First-principles data

- rhombohedral Cl6RbTl2Y (space group #146): r²SCAN+rVV10 shifted to the HSE06 gap onset of direct absorption at 1 per μm 5.43 eV, calculated onset above band gap 0.15 eV, onset of direct absorption at 10 per μm 5.47 eV, direct absorption at 589 nm 0.00 per μm, efficiency of an ideal solar cell 0.5 μm thick by direct absorption 0.0 %